[DFT (r2SCAN)] Sc2MgB6 (space group P6/mmm): enthalpy of formation = -0.67 eV atom⁻¹
[r2SCAN+rVV10] BaNpS3 (space group Pnma): enthalpy of formation = -2.16 eV atom⁻¹
[r2SCAN+rVV10] Cs2InAcBr6 (space group P21/c): enthalpy of formation = -1.89 eV atom⁻¹
[r2SCAN+rVV10] La2YBi3 (space group P-3m1): enthalpy of formation = -1.25 eV atom⁻¹
[DFT (r2SCAN)] MnIrPdAl (space group I-4m2): enthalpy of formation = -0.75 eV atom⁻¹
[r2SCAN+rVV10] CuSiF6·4H2O (space group P21/c): enthalpy of formation = -1.84 eV atom⁻¹
[r2SCAN+rVV10] Zn2Sn2Sb3As (space group C2): enthalpy of formation = -0.11 eV atom⁻¹
[r2SCAN+U] GdCrSO6 (space group P-31c): enthalpy of formation = -2.23 eV atom⁻¹
[DFT (r2SCAN)] YbCdTiSbO7 (space group Imma): enthalpy of formation = -2.51 eV atom⁻¹
[DFT (r2SCAN)] CaY3Zr2N6 (space group C2/m): enthalpy of formation = -1.87 eV atom⁻¹
[DFT (r2SCAN)] U2Co6Al19 (space group C2/m): enthalpy of formation = -0.40 eV atom⁻¹
[DFT (r2SCAN)] LaPdCuGe2 (space group I-4m2): enthalpy of formation = -0.74 eV atom⁻¹